crystal; system; functional; remark; transition level above valence band of orthorhombic HfO2 (+2/+1) [eV]; transition level above valence band of orthorhombic HfO2 (+1/0) [eV]
O vacancy plus N close to the interface between orthorhombic-phase HfO₂(100) and amorphous SiO₂; 0.3 Å from interface 1, on the orthorhombic HfO₂ side; TASK; "one site in one model; a metastable level in HSE06; includes a wider rearrangement of the stack; the same calculation in HSE06 missed its lab check"; 1.63; 0.78